Simulation summary

W substituting for Ti (site 3 of 3) in HfTi5N6 (space group P2/m) (20% W) was studied in LAK, where its electronic DOS in a window of about ±0.4 eV centered on the Fermi energy equals 0.382 states/eV per atom.

Within PBEsol, Pd6NiPtGe4Si4 (space group Cm) is found to have a ρ_calc of 9.005 g/cm^3, an avg. NN distance rNN of 2.424 angstrom, a lattice parameter a of 11.18 angstrom, a b-axis length of 7.020 angstrom, a c-axis length of 8.256 angstrom and an interaxial angle β in the conventional cell of 132.5 degrees.

Within r²SCAN, a substitutional gallium impurity at the aluminum site (Ga_{Al}) in B2 nickel monoaluminide (sublattice concentration 1/16) is found to have an electronic DOS in a window of about ±0.4 eV centered on the Fermi energy of 0.432 states/eV per atom.

A substitutional phosphorus impurity at the nitrogen site (P_{N}) in a sheet of zirconium nitride bromide (sublattice concentration 1/8) was studied in r²SCAN (remark: doubtful: it includes the strain energy of another functional's geometry), where its substitution energy equals 3.35 eV.